Sr3Nb2S7 (space group No. 12), at p = 1.5 GPa / r²SCAN / volume 23.3 Å³ per atom
Ba4Zr3SnO12 (space group No. 123), (001) plane strained biaxially by -2% / MACE-MPA-0 (machine-learned potential) / volume 14.8 Å³ per atom